First-principles data

Q: What does r²SCAN give for Sb on Y's site in YAl3N4 in Cm (an ordered alloy)?
A: The unpaired electron count at charge +2 is 0.0, the unpaired electron count at charge +1 is 1, the unpaired electron count at charge 0 is 0.0 and the on-site magnetic moment of Sb in the +1 charge state, integrated over the PAW sphere is 0.12 μB.

Q: What does r²SCAN give for 1/2[1-10](111) slip in AlAs (aluminium arsenide) in F-43m, no. 216 (on the shuffle plane, electron density ne = 10×10²⁰ /cm³ (free carriers)) (remark: not checked against measurements)?
A: The γus (normal and lateral relaxation) is 957 mJ/m² and the position of the unstable stacking fault as a fraction of the slip vector (normal and lateral relaxation) is 0.5.

Q: What does HSE06 ΔSCF on r2SCAN+rVV10 geometries give for an N atom (bonded to 2 C and Si, and to Zn of the surface) of intact adsorbed SiH3(NMe2) on bare a-InGaZnO4 surface (θ = 0.86 nm⁻²) (remark: not checked against measurements; one small patch, and a learned potential made the glass; at best metastable, as a reacted form is lower)?
A: The core-level N 1s binding-energy shift (relative to N bonded to 2 C and Si in gaseous SiH3(NMe2)) is 0.24 eV.

Task: estimate the r²SCAN result for interstitial H near the interface of HfO2 on In-terminated InP(001) (1.5 Å into the InP from interface 2, the lower cation-terminated (001) face of InP against HfO2, bonded to 1 P at charge +1, bonded to 1 P at charge -1) (remark: one site in one model; a charge may be bound only by the small cell; the same calculation in HSE06 missed its lab check).
Answer: Hubbard U of the defect level, U_eff, with q = 0 as the middle charge state -0.16 eV

Task: estimate the PW6B95-D3(BJ)//ωB97X-D3(BJ) result for the gas-phase abstraction Ti(N(CH3)2)4 + H → Ti(CH3NCH2)(N(CH3)2)3 + H2 (remark: the same calculation in ωB97M-V missed its lab check on activation energies).
Answer: enthalpy of activation at 298 K (doublet pathway, from separated reactants) -1.6 kJ mol⁻¹

Q: What does RPBE ΔSCF on r2SCAN+rVV10 geometries give for a surface Mo atom (bonded to 2 O and 10 Mo, and to O of the adsorbate; 1.1 Å below the adsorbate-free surface's top heavy atom) beside intact adsorbed HCOOH on O(2×1)/Mo(110) with threefold-hollow adsorption at θ_O = 0.5 (θ = 0.89 nm⁻²) (remark: at best metastable, as a reacted form is lower)?
A: The Mo 3d5/2 XPS peak position on a Fermi-referenced binding-energy scale calibrated with one measured line is 228.35 eV and the molybdenum 3d5/2 core-electron binding energy shift (ΔCEBE) from the same level in the substrate is 0.45 eV.

Task: estimate the B3LYP-D4/C-PCM with no outer waters result for TeO2F(OH)3²⁻ (aq) (six-coordinate octahedral, total spin 0).
Answer: length of the O–H bond to the most positive H atom 0.972 Å, zero-point energy 122.1 kJ mol⁻¹ and coordination number of the Te center 6

Task: estimate the LAK on r2SCAN geometries result for an O atom (bonded to 2 In, 1 Ga and 1 Zn; to 1 In, 1 Ga and 1 Zn without the defect; 3.63 Å from the defect) at an O vacancy holding one H (charge +1; as H on metal; the missing O was bonded to 1 In, 2 Ga and 1 Zn; nearest metals Ga at 2.0 Å, Ga at 2.2 Å, Zn at 2.2 Å, In at 2.6 Å and Ga at 2.9 Å) in amorphous mixed oxide of indium, gallium and zinc in the atomic proportions 2:3:1 (remark: such values missed their lab check; a learned potential made the glass; includes a lasting rearrangement of the glass).
Answer: ¹⁷O quadrupolar coupling constant C_Q 3.54 MHz